Relaxed structures from a DFT study of these cases:
- a single Rh adatom on bare C54-TiSi2(001)
- a 2-atom Rh cluster on bare C54-TiSi2(001)
- a 3-atom Rh cluster on bare C54-TiSi2(001)

They can include metastable forms and reference structures, such as a clean host or a free molecule. Learned potentials proposed many of the starting structures, and made any amorphous part.

A slab (RhSi64Ti32), relaxed in r2SCAN+rVV10 with the first 48 atoms held:
97
Lattice="12.5473 0 0 -1.763 12.492 0 0 0 25" pbc="T T F"
Si 4.962 0.254 2
Ti 2.242 0.781 2
Si 12.07 1.307 2
Si 9.447 1.816 2
Ti 6.727 2.342 2
Si 4.008 2.869 2
Si 1.384 3.377 2
Ti 11.212 3.904 2
Si 8.493 4.43 2
Si 5.869 4.938 2
Ti 3.15 5.465 2
Si 0.43 5.992 2
Si 10.354 6.5 2
Ti 7.634 7.027 2
Si 4.915 7.553 2
Si 2.292 8.062 2
Ti -0.428 8.588 2
Si 9.4 9.115 2
Si 6.776 9.623 2
Ti 4.057 10.15 2
Si 1.338 10.676 2
Si -1.286 11.184 2
Ti 8.542 11.711 2
Si 5.822 12.238 2
Ti 0 0 4.127
Si 9.828 0.527 4.127
Si 7.204 1.035 4.127
Ti 4.485 1.562 4.127
Si 1.765 2.088 4.127
Si 11.689 2.596 4.127
Ti 8.97 3.123 4.127
Si 6.25 3.65 4.127
Si 3.627 4.158 4.127
Ti 0.907 4.684 4.127
Si 10.735 5.211 4.127
Si 8.111 5.719 4.127
Ti 5.392 6.246 4.127
Si 2.673 6.773 4.127
Si 0.049 7.281 4.127
Ti 9.877 7.807 4.127
Si 7.158 8.334 4.127
Si 4.534 8.842 4.127
Ti 1.814 9.369 4.127
Si -0.905 9.896 4.127
Si 9.019 10.404 4.127
Ti 6.299 10.93 4.127
Si 3.58 11.457 4.127
Si 0.956 11.965 4.127
Si 0.068 3.65 6.132
Si 0.724 1.215 6.25
Si 8.042 2.025 6.212
Si 5.299 2.671 6.233
Si 4.441 5.289 6.232
Si 6.353 7.22 6.248
Ti 3.604 7.81 6.239
Si 5.365 9.898 6.229
Si 3.558 0.42 6.265
Ti 10.649 1.555 6.301
Ti 2.698 3.114 6.333
Si 10.038 4.143 6.283
Si 1.858 5.745 6.254
Ti -0.845 6.2 6.34
Si 9.004 6.733 6.271
Si 0.894 8.351 6.272
Si 10.838 8.815 6.277
Ti 8.109 9.34 6.283
Si 2.748 10.357 6.313
Si 9.847 11.503 6.31
Si 7.254 11.91 6.301
Ti 7.23 4.602 6.411
Ti 0.01 10.94 6.37
Ti 6.219 0.09 6.466
Rh 2.051 0.882 8.094
Si 6.694 2.484 8.237
Ti 11.806 3.017 8.283
Si 9.122 3.091 8.288
Ti 4.668 4.112 8.349
Si 1.572 4.472 8.288
Ti 5.986 8.594 8.312
Si 12.108 0.322 8.35
Ti 8.509 0.659 8.43
Si 4.292 1.626 8.394
Ti 9.596 5.53 8.425
Si 6.641 6.096 8.38
Ti 1.511 7.067 8.396
Si 11.278 7.651 8.433
Si 8.614 7.924 8.354
Si 0.477 9.442 8.434
Ti 10.249 10.108 8.427
Si 7.628 10.702 8.417
Si 5.098 10.948 8.402
Si 3.35 9.036 8.467
Ti 2.32 11.522 8.516
Si 4.183 6.768 8.566
Si -0.457 5.513 9.103
Si -0.296 11.45 9.309
Si 6.132 0.355 9.458

A slab (RhSi64Ti32), relaxed in RPBE with the first 48 atoms held:
97
Lattice="12.5473 0 0 -1.763 12.492 0 0 0 25" pbc="T T F"
Si 4.962 0.254 2
Ti 2.242 0.781 2
Si 12.07 1.307 2
Si 9.447 1.816 2
Ti 6.727 2.342 2
Si 4.008 2.869 2
Si 1.384 3.377 2
Ti 11.212 3.904 2
Si 8.493 4.43 2
Si 5.869 4.938 2
Ti 3.15 5.465 2
Si 0.43 5.992 2
Si 10.354 6.5 2
Ti 7.634 7.027 2
Si 4.915 7.553 2
Si 2.292 8.062 2
Ti -0.428 8.588 2
Si 9.4 9.115 2
Si 6.776 9.623 2
Ti 4.057 10.15 2
Si 1.338 10.676 2
Si -1.286 11.184 2
Ti 8.542 11.711 2
Si 5.822 12.238 2
Ti 0 0 4.127
Si 9.828 0.527 4.127
Si 7.204 1.035 4.127
Ti 4.485 1.562 4.127
Si 1.765 2.088 4.127
Si 11.689 2.596 4.127
Ti 8.97 3.123 4.127
Si 6.25 3.65 4.127
Si 3.627 4.158 4.127
Ti 0.907 4.684 4.127
Si 10.735 5.211 4.127
Si 8.111 5.719 4.127
Ti 5.392 6.246 4.127
Si 2.673 6.773 4.127
Si 0.049 7.281 4.127
Ti 9.877 7.807 4.127
Si 7.158 8.334 4.127
Si 4.534 8.842 4.127
Ti 1.814 9.369 4.127
Si -0.905 9.896 4.127
Si 9.019 10.404 4.127
Ti 6.299 10.93 4.127
Si 3.58 11.457 4.127
Si 0.956 11.965 4.127
Si 0.055 3.654 6.164
Si 3.542 0.433 6.312
Si 0.736 1.194 6.278
Ti 10.65 1.557 6.332
Si 8.033 2.025 6.252
Si 5.313 2.666 6.28
Ti 2.697 3.115 6.348
Si 10.022 4.159 6.323
Si 4.448 5.282 6.262
Si 1.861 5.734 6.296
Si 8.993 6.75 6.315
Si 6.354 7.223 6.29
Ti 3.605 7.809 6.28
Si 0.894 8.35 6.312
Si 10.836 8.818 6.319
Ti 8.106 9.343 6.297
Si 5.361 9.901 6.268
Si 9.844 11.492 6.348
Si 7.248 11.907 6.335
Ti 7.23 4.613 6.434
Ti -0.845 6.2 6.377
Si 2.744 10.362 6.356
Ti 0.007 10.948 6.406
Ti 6.219 0.083 6.502
Rh 2.02 0.923 8.194
Si 6.708 2.509 8.347
Si 12.056 0.303 8.429
Ti 11.818 2.997 8.352
Si 9.139 3.101 8.373
Ti 4.654 4.116 8.421
Si 1.59 4.434 8.354
Si 8.6 7.974 8.428
Ti 5.978 8.596 8.392
Ti 8.549 0.662 8.499
Si 4.294 1.629 8.486
Ti 9.584 5.548 8.504
Si 6.662 6.086 8.451
Ti 1.521 7.054 8.469
Si 11.287 7.643 8.502
Si 3.33 9.041 8.537
Si 0.5 9.46 8.499
Ti 10.255 10.108 8.516
Si 7.66 10.674 8.47
Si 5.099 10.965 8.471
Si 4.183 6.759 8.638
Ti 2.319 11.535 8.599
Si -0.449 5.494 9.212
Si -0.293 11.47 9.45
Si 6.151 0.368 9.6

A slab (RhSi64Ti32), relaxed in PBEsol with the first 48 atoms held:
97
Lattice="12.5473 0 0 -1.763 12.492 0 0 0 25" pbc="T T F"
Si 4.962 0.254 2
Ti 2.242 0.781 2
Si 12.07 1.307 2
Si 9.447 1.816 2
Ti 6.727 2.342 2
Si 4.008 2.869 2
Si 1.384 3.377 2
Ti 11.212 3.904 2
Si 8.493 4.43 2
Si 5.869 4.938 2
Ti 3.15 5.465 2
Si 0.43 5.992 2
Si 10.354 6.5 2
Ti 7.634 7.027 2
Si 4.915 7.553 2
Si 2.292 8.062 2
Ti -0.428 8.588 2
Si 9.4 9.115 2
Si 6.776 9.623 2
Ti 4.057 10.15 2
Si 1.338 10.676 2
Si -1.286 11.184 2
Ti 8.542 11.711 2
Si 5.822 12.238 2
Ti 0 0 4.127
Si 9.828 0.527 4.127
Si 7.204 1.035 4.127
Ti 4.485 1.562 4.127
Si 1.765 2.088 4.127
Si 11.689 2.596 4.127
Ti 8.97 3.123 4.127
Si 6.25 3.65 4.127
Si 3.627 4.158 4.127
Ti 0.907 4.684 4.127
Si 10.735 5.211 4.127
Si 8.111 5.719 4.127
Ti 5.392 6.246 4.127
Si 2.673 6.773 4.127
Si 0.049 7.281 4.127
Ti 9.877 7.807 4.127
Si 7.158 8.334 4.127
Si 4.534 8.842 4.127
Ti 1.814 9.369 4.127
Si -0.905 9.896 4.127
Si 9.019 10.404 4.127
Ti 6.299 10.93 4.127
Si 3.58 11.457 4.127
Si 0.956 11.965 4.127
Si 0.07 3.681 6.129
Si 0.725 1.214 6.237
Si 8.053 2.024 6.214
Si 5.301 2.663 6.238
Si 4.451 5.287 6.236
Si 6.342 7.229 6.241
Ti 3.605 7.814 6.227
Si 5.382 9.887 6.223
Si 3.554 0.434 6.265
Ti 10.654 1.547 6.305
Ti 2.697 3.119 6.331
Si 10.035 4.139 6.284
Si 1.849 5.744 6.255
Ti -0.855 6.207 6.323
Si 9.007 6.734 6.268
Si 0.9 8.343 6.259
Si 10.827 8.816 6.274
Ti 8.107 9.337 6.267
Si 2.744 10.362 6.306
Si 9.851 11.479 6.301
Si 7.237 11.912 6.287
Ti 6.225 0.079 6.448
Ti 7.233 4.606 6.39
Ti 0.01 10.942 6.367
Rh 2.031 0.894 8.094
Si 12.076 0.287 8.348
Si 6.735 2.52 8.252
Ti 11.876 2.963 8.259
Si 9.191 3.075 8.317
Si 1.678 4.457 8.298
Si 8.609 7.945 8.348
Ti 5.974 8.584 8.309
Ti 8.513 0.655 8.411
Si 4.261 1.652 8.413
Ti 4.712 4.101 8.351
Ti 9.604 5.53 8.408
Si 6.678 6.092 8.363
Ti 1.514 7.066 8.385
Si 11.293 7.638 8.431
Si 3.324 9.04 8.437
Si 0.518 9.445 8.414
Ti 10.263 10.099 8.42
Si 7.67 10.694 8.382
Si 5.098 10.947 8.388
Si 4.179 6.715 8.479
Ti 2.322 11.55 8.488
Si -0.43 5.475 9.004
Si -0.294 11.45 9.277
Si 6.134 0.378 9.418

A slab (Rh2Si64Ti32), relaxed in r2SCAN+rVV10 with the first 48 atoms held:
98
Lattice="12.5473 0 0 -1.763 12.492 0 0 0 25" pbc="T T F"
Si 4.962 0.254 2
Ti 2.242 0.781 2
Si 12.07 1.307 2
Si 9.447 1.816 2
Ti 6.727 2.342 2
Si 4.008 2.869 2
Si 1.384 3.377 2
Ti 11.212 3.904 2
Si 8.493 4.43 2
Si 5.869 4.938 2
Ti 3.15 5.465 2
Si 0.43 5.992 2
Si 10.354 6.5 2
Ti 7.634 7.027 2
Si 4.915 7.553 2
Si 2.292 8.062 2
Ti -0.428 8.588 2
Si 9.4 9.115 2
Si 6.776 9.623 2
Ti 4.057 10.15 2
Si 1.338 10.676 2
Si -1.286 11.184 2
Ti 8.542 11.711 2
Si 5.822 12.238 2
Ti 0 0 4.127
Si 9.828 0.527 4.127
Si 7.204 1.035 4.127
Ti 4.485 1.562 4.127
Si 1.765 2.088 4.127
Si 11.689 2.596 4.127
Ti 8.97 3.123 4.127
Si 6.25 3.65 4.127
Si 3.627 4.158 4.127
Ti 0.907 4.684 4.127
Si 10.735 5.211 4.127
Si 8.111 5.719 4.127
Ti 5.392 6.246 4.127
Si 2.673 6.773 4.127
Si 0.049 7.281 4.127
Ti 9.877 7.807 4.127
Si 7.158 8.334 4.127
Si 4.534 8.842 4.127
Ti 1.814 9.369 4.127
Si -0.905 9.896 4.127
Si 9.019 10.404 4.127
Ti 6.299 10.93 4.127
Si 3.58 11.457 4.127
Si 0.956 11.965 4.127
Si 0.804 1.162 6.211
Si 1.853 5.697 6.238
Ti 11.631 6.277 6.208
Si 6.299 7.309 6.243
Ti 3.592 7.797 6.224
Si 0.86 8.342 6.229
Ti 8.121 9.347 6.243
Si 3.627 0.439 6.291
Ti 10.763 1.588 6.318
Si 8.081 2.053 6.313
Si 5.454 2.624 6.256
Si -0.036 3.735 6.271
Si 9.857 4.198 6.273
Ti 7.169 4.686 6.321
Si 4.456 5.203 6.309
Si 8.915 6.812 6.292
Si 10.829 8.825 6.294
Si 5.365 9.909 6.267
Si 2.756 10.396 6.303
Si 9.835 11.411 6.282
Si 7.302 11.894 6.26
Ti 2.688 3.115 6.389
Ti 0.014 10.937 6.378
Ti 4.539 12.488 6.354
Rh 2.066 0.729 8.105
Rh 4.597 1.594 8.18
Si 6.708 6.213 8.341
Si 12.236 0.049 8.353
Ti 8.932 0.672 8.373
Ti 0.194 2.531 8.444
Si 10.14 3.069 8.382
Si 2.131 4.659 8.442
Si -0.483 5.137 8.422
Ti 9.346 5.517 8.401
Si 4.039 6.502 8.384
Ti 1.377 7.025 8.354
Si 11.234 7.466 8.432
Si 8.397 8.073 8.447
Ti 5.752 8.576 8.395
Si 3.117 9.018 8.375
Si 0.516 9.374 8.39
Si 5.234 11.087 8.439
Si 7.7 3.074 8.531
Ti 5.23 4.039 8.49
Ti 10.227 10.004 8.464
Si 7.613 10.415 8.568
Ti 2.452 11.511 8.588
Si 6.501 0.77 9.096
Si 2.838 2.67 9.296
Si -0.172 11.308 9.395

A slab (Rh2Si64Ti32), relaxed in r2SCAN+rVV10 with the first 48 atoms held:
98
Lattice="12.5473 0 0 -1.763 12.492 0 0 0 25" pbc="T T F"
Si 4.962 0.254 2
Ti 2.242 0.781 2
Si 12.07 1.307 2
Si 9.447 1.816 2
Ti 6.727 2.342 2
Si 4.008 2.869 2
Si 1.384 3.377 2
Ti 11.212 3.904 2
Si 8.493 4.43 2
Si 5.869 4.938 2
Ti 3.15 5.465 2
Si 0.43 5.992 2
Si 10.354 6.5 2
Ti 7.634 7.027 2
Si 4.915 7.553 2
Si 2.292 8.062 2
Ti -0.428 8.588 2
Si 9.4 9.115 2
Si 6.776 9.623 2
Ti 4.057 10.15 2
Si 1.338 10.676 2
Si -1.286 11.184 2
Ti 8.542 11.711 2
Si 5.822 12.238 2
Ti 0 0 4.127
Si 9.828 0.527 4.127
Si 7.204 1.035 4.127
Ti 4.485 1.562 4.127
Si 1.765 2.088 4.127
Si 11.689 2.596 4.127
Ti 8.97 3.123 4.127
Si 6.25 3.65 4.127
Si 3.627 4.158 4.127
Ti 0.907 4.684 4.127
Si 10.735 5.211 4.127
Si 8.111 5.719 4.127
Ti 5.392 6.246 4.127
Si 2.673 6.773 4.127
Si 0.049 7.281 4.127
Ti 9.877 7.807 4.127
Si 7.158 8.334 4.127
Si 4.534 8.842 4.127
Ti 1.814 9.369 4.127
Si -0.905 9.896 4.127
Si 9.019 10.404 4.127
Ti 6.299 10.93 4.127
Si 3.58 11.457 4.127
Si 0.956 11.965 4.127
Si 0.783 1.169 6.216
Si 8.138 2.007 6.245
Si 5.299 2.711 6.235
Si -0.019 3.696 6.174
Si 1.847 5.733 6.247
Ti 3.59 7.831 6.197
Si 0.866 8.357 6.235
Ti 8.122 9.326 6.237
Si 5.374 9.889 6.235
Si 3.59 0.462 6.323
Ti 10.743 1.545 6.333
Si 9.894 4.163 6.283
Si 4.432 5.262 6.278
Ti 11.645 6.247 6.271
Si 8.95 6.77 6.306
Si 6.328 7.255 6.257
Si 10.833 8.818 6.281
Si 2.74 10.408 6.303
Si 9.836 11.425 6.28
Si 7.302 11.89 6.303
Ti 6.287 0.026 6.393
Ti 2.666 3.15 6.396
Ti 7.163 4.644 6.352
Ti 0.009 10.944 6.36
Rh 2.001 0.778 8.123
Rh 4.587 1.615 8.223
Si 6.889 2.51 8.233
Si 12.178 0.105 8.33
Ti -0.07 2.674 8.353
Si 9.713 2.934 8.354
Si 1.959 4.654 8.421
Ti 9.569 5.502 8.409
Si 6.789 6.156 8.368
Si 4.06 6.647 8.371
Ti 1.451 7.111 8.375
Si 8.496 8.025 8.418
Ti 5.862 8.561 8.372
Si 3.243 9.051 8.384
Si 0.461 9.426 8.38
Si 7.637 10.532 8.442
Si 5.137 10.968 8.385
Ti 8.672 0.623 8.454
Ti 4.922 4.17 8.49
Si 11.297 7.558 8.458
Ti 10.234 10.016 8.461
Ti 2.314 11.483 8.585
Si -0.382 5.371 8.753
Si 2.751 2.688 9.257
Si 6.235 0.423 9.384
Si -0.258 11.354 9.394

A slab (Rh2Si64Ti32), relaxed in RPBE with the first 48 atoms held:
98
Lattice="12.5473 0 0 -1.763 12.492 0 0 0 25" pbc="T T F"
Si 4.962 0.254 2
Ti 2.242 0.781 2
Si 12.07 1.307 2
Si 9.447 1.816 2
Ti 6.727 2.342 2
Si 4.008 2.869 2
Si 1.384 3.377 2
Ti 11.212 3.904 2
Si 8.493 4.43 2
Si 5.869 4.938 2
Ti 3.15 5.465 2
Si 0.43 5.992 2
Si 10.354 6.5 2
Ti 7.634 7.027 2
Si 4.915 7.553 2
Si 2.292 8.062 2
Ti -0.428 8.588 2
Si 9.4 9.115 2
Si 6.776 9.623 2
Ti 4.057 10.15 2
Si 1.338 10.676 2
Si -1.286 11.184 2
Ti 8.542 11.711 2
Si 5.822 12.238 2
Ti 0 0 4.127
Si 9.828 0.527 4.127
Si 7.204 1.035 4.127
Ti 4.485 1.562 4.127
Si 1.765 2.088 4.127
Si 11.689 2.596 4.127
Ti 8.97 3.123 4.127
Si 6.25 3.65 4.127
Si 3.627 4.158 4.127
Ti 0.907 4.684 4.127
Si 10.735 5.211 4.127
Si 8.111 5.719 4.127
Ti 5.392 6.246 4.127
Si 2.673 6.773 4.127
Si 0.049 7.281 4.127
Ti 9.877 7.807 4.127
Si 7.158 8.334 4.127
Si 4.534 8.842 4.127
Ti 1.814 9.369 4.127
Si -0.905 9.896 4.127
Si 9.019 10.404 4.127
Ti 6.299 10.93 4.127
Si 3.58 11.457 4.127
Si 0.956 11.965 4.127
Si -0.023 3.702 6.211
Ti 3.592 7.829 6.231
Si 0.793 1.157 6.255
Si 8.127 2.004 6.277
Si 5.317 2.689 6.282
Si 9.9 4.172 6.315
Si 4.441 5.254 6.314
Si 1.84 5.731 6.282
Ti 11.646 6.248 6.306
Si 8.949 6.778 6.345
Si 6.331 7.25 6.298
Si 0.864 8.365 6.273
Si 10.829 8.82 6.32
Ti 8.119 9.325 6.263
Si 5.373 9.89 6.274
Si 2.739 10.409 6.346
Si 9.841 11.424 6.319
Si 7.295 11.886 6.331
Ti 6.287 0.027 6.436
Si 3.591 0.471 6.373
Ti 10.741 1.55 6.359
Ti 2.672 3.145 6.44
Ti 7.173 4.645 6.379
Ti 0.009 10.95 6.393
Rh 1.992 0.781 8.214
Rh 4.604 1.613 8.325
Si 6.943 2.53 8.334
Si 12.136 0.109 8.413
Ti -0.084 2.682 8.427
Si 9.708 2.944 8.42
Si 6.796 6.138 8.439
Si 4.04 6.631 8.433
Ti 1.442 7.116 8.443
Ti 5.846 8.547 8.447
Si 3.234 9.046 8.447
Si 0.461 9.446 8.449
Ti 8.728 0.61 8.518
Si 2.005 4.667 8.485
Ti 9.553 5.499 8.482
Si 11.283 7.552 8.527
Si 8.49 8.044 8.498
Ti 10.232 10.021 8.539
Si 7.644 10.491 8.526
Si 5.143 10.972 8.457
Ti 4.939 4.168 8.562
Ti 2.322 11.484 8.675
Si -0.381 5.353 8.82
Si 2.751 2.689 9.392
Si 6.272 0.427 9.525
Si -0.263 11.362 9.539

A slab (Rh2Si64Ti32), relaxed in PBEsol with the first 48 atoms held:
98
Lattice="12.5473 0 0 -1.763 12.492 0 0 0 25" pbc="T T F"
Si 4.962 0.254 2
Ti 2.242 0.781 2
Si 12.07 1.307 2
Si 9.447 1.816 2
Ti 6.727 2.342 2
Si 4.008 2.869 2
Si 1.384 3.377 2
Ti 11.212 3.904 2
Si 8.493 4.43 2
Si 5.869 4.938 2
Ti 3.15 5.465 2
Si 0.43 5.992 2
Si 10.354 6.5 2
Ti 7.634 7.027 2
Si 4.915 7.553 2
Si 2.292 8.062 2
Ti -0.428 8.588 2
Si 9.4 9.115 2
Si 6.776 9.623 2
Ti 4.057 10.15 2
Si 1.338 10.676 2
Si -1.286 11.184 2
Ti 8.542 11.711 2
Si 5.822 12.238 2
Ti 0 0 4.127
Si 9.828 0.527 4.127
Si 7.204 1.035 4.127
Ti 4.485 1.562 4.127
Si 1.765 2.088 4.127
Si 11.689 2.596 4.127
Ti 8.97 3.123 4.127
Si 6.25 3.65 4.127
Si 3.627 4.158 4.127
Ti 0.907 4.684 4.127
Si 10.735 5.211 4.127
Si 8.111 5.719 4.127
Ti 5.392 6.246 4.127
Si 2.673 6.773 4.127
Si 0.049 7.281 4.127
Ti 9.877 7.807 4.127
Si 7.158 8.334 4.127
Si 4.534 8.842 4.127
Ti 1.814 9.369 4.127
Si -0.905 9.896 4.127
Si 9.019 10.404 4.127
Ti 6.299 10.93 4.127
Si 3.58 11.457 4.127
Si 0.956 11.965 4.127
Si 0.804 1.152 6.206
Si 8.161 2.018 6.249
Si 5.33 2.69 6.231
Si -0.041 3.737 6.248
Si 1.829 5.722 6.231
Ti 11.636 6.271 6.216
Si 6.307 7.265 6.247
Ti 3.592 7.816 6.197
Si 0.88 8.34 6.223
Ti 8.115 9.334 6.232
Si 5.385 9.878 6.233
Si 3.632 0.444 6.307
Ti 10.77 1.562 6.341
Si 9.851 4.19 6.281
Ti 7.155 4.655 6.332
Si 4.442 5.253 6.267
Si 8.948 6.779 6.285
Si 10.823 8.823 6.282
Si 2.746 10.389 6.299
Si 9.841 11.406 6.275
Si 7.297 11.898 6.298
Ti 6.301 0.014 6.39
Ti 2.682 3.131 6.387
Ti 0.018 10.935 6.363
Rh 2.063 0.727 8.102
Rh 4.629 1.598 8.219
Si 6.956 2.559 8.249
Si 12.178 0.06 8.339
Si 6.766 6.143 8.341
Ti 8.721 0.67 8.435
Ti 0.139 2.551 8.392
Si 9.928 2.975 8.35
Si 2.083 4.65 8.408
Si -0.429 5.147 8.437
Ti 9.485 5.528 8.408
Si 4.032 6.607 8.367
Ti 1.395 7.055 8.353
Si 11.258 7.489 8.424
Si 8.477 8.033 8.39
Ti 5.845 8.552 8.363
Si 3.207 9.008 8.385
Si 0.483 9.388 8.366
Si 7.665 10.561 8.436
Si 5.171 10.964 8.382
Ti 4.95 4.154 8.46
Ti 10.239 9.993 8.458
Ti 2.355 11.46 8.574
Si 2.801 2.654 9.248
Si 6.293 0.44 9.354
Si -0.235 11.32 9.373

A slab (Rh3Si64Ti32), relaxed in r2SCAN+rVV10 with the first 48 atoms held:
99
Lattice="12.5473 0 0 -1.763 12.492 0 0 0 25" pbc="T T F"
Si 4.962 0.254 2
Ti 2.242 0.781 2
Si 12.07 1.307 2
Si 9.447 1.816 2
Ti 6.727 2.342 2
Si 4.008 2.869 2
Si 1.384 3.377 2
Ti 11.212 3.904 2
Si 8.493 4.43 2
Si 5.869 4.938 2
Ti 3.15 5.465 2
Si 0.43 5.992 2
Si 10.354 6.5 2
Ti 7.634 7.027 2
Si 4.915 7.553 2
Si 2.292 8.062 2
Ti -0.428 8.588 2
Si 9.4 9.115 2
Si 6.776 9.623 2
Ti 4.057 10.15 2
Si 1.338 10.676 2
Si -1.286 11.184 2
Ti 8.542 11.711 2
Si 5.822 12.238 2
Ti 0 0 4.127
Si 9.828 0.527 4.127
Si 7.204 1.035 4.127
Ti 4.485 1.562 4.127
Si 1.765 2.088 4.127
Si 11.689 2.596 4.127
Ti 8.97 3.123 4.127
Si 6.25 3.65 4.127
Si 3.627 4.158 4.127
Ti 0.907 4.684 4.127
Si 10.735 5.211 4.127
Si 8.111 5.719 4.127
Ti 5.392 6.246 4.127
Si 2.673 6.773 4.127
Si 0.049 7.281 4.127
Ti 9.877 7.807 4.127
Si 7.158 8.334 4.127
Si 4.534 8.842 4.127
Ti 1.814 9.369 4.127
Si -0.905 9.896 4.127
Si 9.019 10.404 4.127
Ti 6.299 10.93 4.127
Si 3.58 11.457 4.127
Si 0.956 11.965 4.127
Si 8.071 2.116 6.127
Si 2.713 10.376 6.127
Ti 6.274 0 6.208
Si 3.705 0.349 6.223
Si 1.862 5.671 6.244
Ti -0.882 6.246 6.228
Si 8.923 6.821 6.244
Si 7.079 12.143 6.223
Si 0.961 1.086 6.334
Si 5.51 2.575 6.325
Si 0.008 3.615 6.3
Si 9.931 4.155 6.255
Ti 7.191 4.677 6.318
Si 4.471 5.228 6.305
Si 6.313 7.264 6.305
Ti 3.594 7.815 6.318
Si 0.853 8.337 6.255
Si 10.776 8.877 6.299
Si 5.275 9.916 6.325
Si 9.822 11.406 6.334
Ti 10.752 1.574 6.399
Ti 2.764 3.086 6.376
Ti 8.02 9.406 6.376
Ti 0.032 10.918 6.399
Rh 0 0 8.235
Rh 2.592 0.719 8.18
Rh 8.192 11.774 8.18
Ti 7.479 1.338 8.296
Si -0.465 4.91 8.324
Si 11.249 7.583 8.323
Ti 3.305 11.154 8.296
Si 4.879 1.35 8.398
Si 9.931 3.09 8.423
Ti 5.09 3.957 8.449
Si 2.273 4.603 8.404
Ti 9.515 5.558 8.369
Ti 1.269 6.934 8.369
Si 8.513 7.889 8.404
Ti 5.694 8.535 8.449
Si 0.852 9.401 8.423
Si 5.905 11.142 8.398
Si 6.797 6.05 8.465
Si 3.989 6.442 8.465
Ti 0.475 2.526 8.594
Ti 10.309 9.967 8.594
Si 7.668 3.901 8.972
Si 3.116 8.59 8.972
Si 10.785 1.144 9.306
Si -0.001 11.348 9.305
Si 3.001 2.681 9.43
Si 7.783 9.811 9.43

A slab (Rh3Si64Ti32), relaxed in RPBE with the first 48 atoms held:
99
Lattice="12.5473 0 0 -1.763 12.492 0 0 0 25" pbc="T T F"
Si 4.962 0.254 2
Ti 2.242 0.781 2
Si 12.07 1.307 2
Si 9.447 1.816 2
Ti 6.727 2.342 2
Si 4.008 2.869 2
Si 1.384 3.377 2
Ti 11.212 3.904 2
Si 8.493 4.43 2
Si 5.869 4.938 2
Ti 3.15 5.465 2
Si 0.43 5.992 2
Si 10.354 6.5 2
Ti 7.634 7.027 2
Si 4.915 7.553 2
Si 2.292 8.062 2
Ti -0.428 8.588 2
Si 9.4 9.115 2
Si 6.776 9.623 2
Ti 4.057 10.15 2
Si 1.338 10.676 2
Si -1.286 11.184 2
Ti 8.542 11.711 2
Si 5.822 12.238 2
Ti 0 0 4.127
Si 9.828 0.527 4.127
Si 7.204 1.035 4.127
Ti 4.485 1.562 4.127
Si 1.765 2.088 4.127
Si 11.689 2.596 4.127
Ti 8.97 3.123 4.127
Si 6.25 3.65 4.127
Si 3.627 4.158 4.127
Ti 0.907 4.684 4.127
Si 10.735 5.211 4.127
Si 8.111 5.719 4.127
Ti 5.392 6.246 4.127
Si 2.673 6.773 4.127
Si 0.049 7.281 4.127
Ti 9.877 7.807 4.127
Si 7.158 8.334 4.127
Si 4.534 8.842 4.127
Ti 1.814 9.369 4.127
Si -0.905 9.896 4.127
Si 9.019 10.404 4.127
Ti 6.299 10.93 4.127
Si 3.58 11.457 4.127
Si 0.956 11.965 4.127
Ti 6.274 0 6.237
Si 8.069 2.119 6.16
Si 2.715 10.373 6.159
Si 3.691 0.368 6.255
Si 0.006 3.62 6.345
Si 9.929 4.158 6.29
Si 4.475 5.227 6.343
Si 1.86 5.669 6.282
Ti -0.882 6.246 6.251
Si 8.925 6.823 6.282
Si 6.309 7.265 6.343
Si 0.855 8.334 6.29
Si 10.778 8.872 6.345
Si 7.093 12.123 6.255
Si 0.957 1.086 6.38
Ti 10.751 1.573 6.44
Si 5.501 2.579 6.366
Ti 2.763 3.083 6.408
Ti 7.195 4.674 6.358
Ti 3.589 7.818 6.358
Ti 8.022 9.409 6.408
Si 5.283 9.913 6.366
Ti 0.033 10.919 6.44
Si 9.827 11.405 6.38
Rh 0 0 8.327
Rh 2.606 0.718 8.268
Rh 8.178 11.774 8.268
Ti 7.509 1.331 8.365
Si -0.482 4.934 8.396
Ti 9.506 5.566 8.441
Ti 1.278 6.926 8.441
Si 11.267 7.558 8.396
Ti 3.276 11.16 8.365
Si 4.903 1.348 8.488
Si 9.946 3.09 8.483
Ti 5.094 3.953 8.525
Si 2.283 4.588 8.471
Si 6.781 6.048 8.533
Si 4.003 6.444 8.533
Si 8.501 7.904 8.47
Ti 5.691 8.539 8.525
Si 0.838 9.402 8.483
Si 5.882 11.143 8.489
Ti 0.468 2.534 8.68
Ti 10.316 9.957 8.68
Si 7.672 3.895 9.075
Si 3.112 8.596 9.075
Si 10.773 1.145 9.445
Si 0.012 11.347 9.445
Si 3.003 2.678 9.575
Si 7.782 9.814 9.575
